First-principles data

Task: estimate the r2SCAN meta-GGA result for a Ga atom (bonded to 4 O; to 5 O without the defect; 2.37 Å from the defect) at interstitial H (charge -1; as H on metal; nearest metals Zn at 1.6 Å, Ga at 2.4 Å, Ga at 2.6 Å, Zn at 3.3 Å and Zn at 3.4 Å) in amorphous InGaZnO4 (cooled at 270 K/ps) (remark: such values missed their lab check; a learned potential made the glass; usually not the lowest form at this charge; includes a lasting rearrangement of the glass).
Answer: ⁷¹Ga quadrupole coupling constant (C_Q) -20.4 MHz and quadrupolar asymmetry parameter η_Q 0.86

Task: estimate the r2SCAN on HSE06 geometries result for Cu on Si's site in alpha-quartz SiO2 in P3221 (charge 0, spin 3/2, about C2 symmetry, nucleus: O with 2 Si at 1.61 to 1.62 Å, 4.23 Å from the atom with the most spin, mean of 2 alike).
Answer: ¹⁷O NQCC -4.89 MHz and atomic spin population (Voronoi partitioning) 0.041 electrons